Calculated properties

crystal	symmetry	case	theory	work function [eV]
(100)-oriented Pb2SnSe3 surface	Immm	d_slab = 6.4 Å	r2SCAN+rVV10	4.3
(100)-oriented Mo2Re surface	Fmmm	d_slab = 6.2 Å	vdW-DF-cx	3.7
(11-20)-oriented Si2CGe surface	P3m1	d_slab = 8.7 Å	DFT (PBE)	4.5
VSn2S6	C2/m	two-dimensional (2D) nanosheet, number of layers: 1	PBE+D3(BJ)	6.0